crystal & case & functional & remark & integrated IR absorption intensity per cell, summed over both in-plane polarisations [km/mol] \\
\hline
(101) surface of α-cristobalite SiO2 with 4.9 Q³ silanols/nm² & band of the rock of CH3 bonded to C (mixed with the C-C stretch of CH3 bonded to C; the 3rd highest in wavenumber of 5 such; 6 modes per cell) at the reacting site after the step O-H* + Hf(OiPr)4 → O-Hf(OiPr)3* + iPrOH, 1.6 nm² supercell & PBEsol & not checked against measurements; another conformer than in r2SCAN+rVV10; the product may have lower forms; rough, from few k-points & 25 \\